First-principles data

Ca4Ru6O19 in I23
functional: DFT (r2SCAN)
nearest-neighbour Ru–O distance: 1.90 Å
nearest-neighbour Ca–O distance: 2.26 Å

Sc5Si3 in P63/mcm
functional: DFT (r2SCAN)
nearest-neighbour Sc–Si distance: 2.72 Å

SrCuScS3 in Cmcm
functional: DFT (r2SCAN)
nearest-neighbour Cu–S distance: 2.29 Å
nearest-neighbour Sc–S distance: 2.61 Å
nearest-neighbour Sr–S distance: 2.96 Å

OsPS in P21/c
functional: DFT (r2SCAN)
nearest-neighbour P–S distance: 2.27 Å
nearest-neighbour Os–S distance: 2.32 Å

TbBi2O4Br in P4/mmm
functional: DFT (r2SCAN)
nearest-neighbour Bi–O distance: 2.23 Å
nearest-neighbour Tb–O distance: 2.39 Å
nearest-neighbour Bi–Br distance: 3.49 Å

Er2Mo2C3 in C2/m
functional: DFT (r2SCAN)
nearest-neighbour Mo–C distance: 2.05 Å
nearest-neighbour Er–C distance: 2.41 Å

fluorite-type NbH2 in Fm-3m
functional: DFT (r2SCAN)
nearest-neighbour Nb–H distance: 1.97 Å

Ag6ZnF12 in R-3
functional: DFT (r2SCAN)
nearest-neighbour Zn–F distance: 2.01 Å
nearest-neighbour Ag–F distance: 2.16 Å

Nb2BN in Cmcm
functional: DFT (r2SCAN)
B–B nearest-neighbor distance: 1.84 Å
nearest-neighbour Nb–N distance: 2.18 Å

PbTm2S4 in Pnma
functional: DFT (r2SCAN)
nearest-neighbour Tm–S distance: 2.65 Å
nearest-neighbour Pb–S distance: 3.01 Å

NdHo3S6 in P21/m
functional: DFT (r2SCAN)
nearest-neighbour Ho–S distance: 2.64 Å
nearest-neighbour Nd–S distance: 2.90 Å

Tl3Ge2Br7 in I4/mmm
functional: r2SCAN+rVV10
nearest-neighbour Ge–Br distance: 2.69 Å
nearest-neighbour Tl–Br distance: 3.17 Å

Sc2Ru12P7 in P-6
functional: DFT (r2SCAN)
nearest-neighbour Ru–P distance: 2.22 Å
nearest-neighbour Sc–P distance: 2.88 Å

Cu2ZnGeSe2S2 in Pmn2_1
functional: DFT (r2SCAN)
nearest-neighbour Ge–S distance: 2.26 Å
nearest-neighbour Cu–S distance: 2.27 Å
nearest-neighbour Zn–S distance: 2.33 Å
nearest-neighbour Ge–Se distance: 2.38 Å

Sn3F8 in P21/c
functional: r2SCAN+rVV10
nearest-neighbour Sn–F distance: 1.96 Å